Computed values

[Co(C6H4O2)2]²⁻ anion in water, distorted tetrahedral, quartet, ligand bound by 4 phenolic O; ligand, in any protonation state: catecholate by ωB97M-V/SMD//B3LYP-D4 with no outer waters → Co charge in Knizia's intrinsic atomic orbital scheme 1.35 e, mean intrinsic atomic orbital charge per catecholate ligand -1.67 e, Co atomic spin density 2.73
[CoF2(OH)(H2O)]⁻ dissolved in water, tetrahedral, quartet by ωB97M-V/SMD//B3LYP-D4 with no outer waters → Co charge in Knizia's intrinsic atomic orbital scheme 1.42 e, average F ligand charge (IAO) -0.85 e, OH ligand charge (IAO) -0.80 e, q_IAO(H2O ligand) 0.08 e, highest IAO charge on any H atom 0.433 e, Co atomic spin density 2.77
[Co(C3H2O4)(OH)(H2O)3]⁻ dissolved in water, octahedral, quartet, ligand bound by 2 carboxyl O; ligand, in any protonation state: malonate by ωB97M-V/SMD//B3LYP-D4 with no outer waters → Co charge in Knizia's intrinsic atomic orbital scheme 1.39 e, intrinsic atomic orbital charge on the malonate ligand -1.75 e, mean q_IAO per H₂O ligand 0.03 e, OH ligand charge (IAO) -0.73 e, highest IAO charge on any H atom 0.430 e, Co atomic spin density 2.78
aqueous [Co(HO2)(O2)(H2O)4], octahedral, quintet, ligand bound by 2 O, protonated at O; ligand, in any protonation state: peroxide by ωB97M-V/SMD//B3LYP-D4 with no outer waters (remark: a ligand is largely a radical, so the oxidation state is only formal) → Co charge in Knizia's intrinsic atomic orbital scheme 1.37 e, intrinsic atomic orbital (IAO) charge of the HO2 ligand -0.76 e, intrinsic atomic orbital (IAO) charge of the O2 ligand -0.79 e, mean q_IAO per H₂O ligand 0.04 e, highest IAO charge on any H atom 0.429 e, Co atomic spin density 2.75
Co(C3H5O3)(H2O)5⁺ (aq), octahedral, quartet, ligand bound by 1 carboxyl O, protonated at alcohol O; ligand, in any protonation state: L-lactate by ωB97M-V/SMD//B3LYP-D4 with no outer waters → Co charge in Knizia's intrinsic atomic orbital scheme 1.43 e, intrinsic atomic orbital charge on the L-lactate ligand -0.77 e, mean q_IAO per H₂O ligand 0.07 e, highest IAO charge on any H atom 0.434 e, Co atomic spin density 2.80
dication [Co(C7H6N2)(H2O)5]²⁺ in water, octahedral, quartet, ligand bound by 1 ring N, protonated at ring N; ligand, in any protonation state: benzimidazole by ωB97M-V/SMD//B3LYP-D4 with no outer waters → Co charge in Knizia's intrinsic atomic orbital scheme 1.42 e, intrinsic atomic orbital charge on the benzimidazole ligand 0.14 e, mean q_IAO per H₂O ligand 0.09 e, highest IAO charge on any H atom 0.434 e, Co atomic spin density 2.79
[Co(C2H4O7P2)(H2O)3]⁻ dissolved in water, octahedral, quintet, ligand bound by 1 alcohol O and 2 phosphoryl O, protonated at phosphoryl O; ligand, in any protonation state: 1-hydroxyethane-1,1-diphosphonate by ωB97M-V/SMD//B3LYP-D4 with no outer waters (remark: a ligand is largely a radical, so the oxidation state is only formal) → Co charge in Knizia's intrinsic atomic orbital scheme 1.42 e, intrinsic atomic orbital charge on the 1-hydroxyethane-1,1-diphosphonate ligand -2.67 e, mean q_IAO per H₂O ligand 0.08 e, highest IAO charge on any H atom 0.433 e, Co atomic spin density 2.79
Co(NH3)3(OH)⁺ (aq), tetrahedral, quartet by ωB97M-V/SMD//B3LYP-D4 with no outer waters → Co charge in Knizia's intrinsic atomic orbital scheme 1.34 e, IAO group charge q(NH₃), mean per ammine ligand 0.14 e, OH ligand charge (IAO) -0.78 e, highest IAO charge on any H atom 0.372 e, Co atomic spin density 2.73
[CoCl3(OH)]²⁻ anion in water, tetrahedral, quartet by ωB97M-V/SMD//B3LYP-D4 with no outer waters → Co charge in Knizia's intrinsic atomic orbital scheme 1.25 e, average Cl ligand charge (IAO) -0.82 e, OH ligand charge (IAO) -0.80 e, highest IAO charge on any H atom 0.365 e, Co atomic spin density 2.73
aqueous [Co(OH)(H2O)5]⁺, octahedral, quartet by ωB97M-V/SMD//B3LYP-D4 with no outer waters → Co charge in Knizia's intrinsic atomic orbital scheme 1.40 e, mean q_IAO per H₂O ligand 0.08 e, OH ligand charge (IAO) -0.78 e, highest IAO charge on any H atom 0.432 e, Co atomic spin density 2.77
aqueous [Co(C3H4N2)(H2O)5]³⁺ ion, octahedral, singlet, ligand bound by 1 ring N, protonated at ring N; ligand, in any protonation state: pyrazole by ωB97M-V/SMD//B3LYP-D4 with no outer waters → Co charge in Knizia's intrinsic atomic orbital scheme 1.49 e, intrinsic atomic orbital charge on the pyrazole ligand 0.33 e, mean q_IAO per H₂O ligand 0.24 e, highest IAO charge on any H atom 0.461 e
aqueous [Co(NO3)(OH)(H2O)4], octahedral, quartet, ligand bound by 1 O; ligand, in any protonation state: nitrate by ωB97M-V/SMD//B3LYP-D4 with no outer waters → Co charge in Knizia's intrinsic atomic orbital scheme 1.40 e, intrinsic atomic orbital (IAO) charge of the NO3 ligand -0.85 e, OH ligand charge (IAO) -0.78 e, mean q_IAO per H₂O ligand 0.06 e, highest IAO charge on any H atom 0.429 e, Co atomic spin density 2.77
aqueous [Co(C2H7NO)(H2O)4]³⁺, octahedral, singlet, ligand bound by 1 alcohol OH and 1 amine N, protonated at coordinated alcohol O; ligand, in any protonation state: ethanolamine by ωB97M-V/SMD//B3LYP-D4 with no outer waters → Co charge in Knizia's intrinsic atomic orbital scheme 1.46 e, intrinsic atomic orbital charge on the ethanolamine ligand 0.65 e, mean q_IAO per H₂O ligand 0.22 e, highest IAO charge on any H atom 0.459 e
aqueous [Co(C2H7NO)(H2O)4]²⁺, octahedral, quartet, ligand bound by 1 alcohol OH and 1 amine N, protonated at coordinated alcohol O; ligand, in any protonation state: ethanolamine by ωB97M-V/SMD//B3LYP-D4 with no outer waters → Co charge in Knizia's intrinsic atomic orbital scheme 1.41 e, intrinsic atomic orbital charge on the ethanolamine ligand 0.23 e, mean q_IAO per H₂O ligand 0.09 e, highest IAO charge on any H atom 0.435 e, Co atomic spin density 2.79
dication [Co(CH2N5)(H2O)5]²⁺ in water, octahedral, quintet, ligand bound by 1 ring N; ligand, in any protonation state: 5-aminotetrazolate by ωB97M-V/SMD//B3LYP-D4 with no outer waters (remark: a ligand is largely a radical, so the oxidation state is only formal) → Co charge in Knizia's intrinsic atomic orbital scheme 1.43 e, intrinsic atomic orbital charge on the 5-aminotetrazolate ligand 0.07 e, mean q_IAO per H₂O ligand 0.10 e, highest IAO charge on any H atom 0.440 e, Co atomic spin density 2.80
Co(C2H4NO2)(H2O)4⁺ (aq), octahedral, quartet, ligand bound by 1 O on N and 1 carbonyl O, protonated at amide N; ligand, in any protonation state: acetohydroxamate by ωB97M-V/SMD//B3LYP-D4 with no outer waters → Co charge in Knizia's intrinsic atomic orbital scheme 1.40 e, intrinsic atomic orbital charge on the acetohydroxamate ligand -0.72 e, mean q_IAO per H₂O ligand 0.08 e, highest IAO charge on any H atom 0.433 e, Co atomic spin density 2.77
Co(H2PO2)(H2O)5⁺ (aq), octahedral, quartet, ligand bound by 1 O; ligand, in any protonation state: hypophosphite by ωB97M-V/SMD//B3LYP-D4 with no outer waters → Co charge in Knizia's intrinsic atomic orbital scheme 1.43 e, intrinsic atomic orbital (IAO) charge of the H2PO2 ligand -0.78 e, mean q_IAO per H₂O ligand 0.07 e, highest IAO charge on any H atom 0.434 e, Co atomic spin density 2.80
aqueous-phase [Co(HPO4)(H2O)5], octahedral, quartet, ligand bound by 1 phosphoryl O, protonated at phosphoryl O; ligand, in any protonation state: phosphate by ωB97M-V/SMD//B3LYP-D4 with no outer waters (remark: a structure keeps a stray imaginary mode) → Co charge in Knizia's intrinsic atomic orbital scheme 1.42 e, intrinsic atomic orbital (IAO) charge of the HPO4 ligand -1.65 e, mean q_IAO per H₂O ligand 0.05 e, highest IAO charge on any H atom 0.434 e, Co atomic spin density 2.79
aqueous [Co(H2O)6]³⁺ ion, octahedral, singlet by ωB97M-V/SMD//B3LYP-D4 with no outer waters → Co charge in Knizia's intrinsic atomic orbital scheme 1.54 e, mean q_IAO per H₂O ligand 0.24 e, highest IAO charge on any H atom 0.460 e
[Co(C6H5O7)(OH)(H2O)2]²⁻ anion in water, distorted octahedral, quartet, ligand bound by 1 alcohol OH and 2 carboxyl O, protonated at coordinated alcohol O; ligand, in any protonation state: citrate by ωB97M-V/SMD//B3LYP-D4 with no outer waters → Co charge in Knizia's intrinsic atomic orbital scheme 1.38 e, intrinsic atomic orbital charge on the citrate ligand -2.68 e, mean q_IAO per H₂O ligand 0.02 e, OH ligand charge (IAO) -0.74 e, highest IAO charge on any H atom 0.429 e, Co atomic spin density 2.76
dication [Co(C2H3N3)(H2O)5]²⁺ in water, octahedral, quartet, ligand bound by 1 ring N, protonated at ring N; ligand, in any protonation state: 1,2,3-triazole by ωB97M-V/SMD//B3LYP-D4 with no outer waters → Co charge in Knizia's intrinsic atomic orbital scheme 1.42 e, intrinsic atomic orbital charge on the 1,2,3-triazole ligand 0.15 e, mean q_IAO per H₂O ligand 0.09 e, highest IAO charge on any H atom 0.436 e, Co atomic spin density 2.79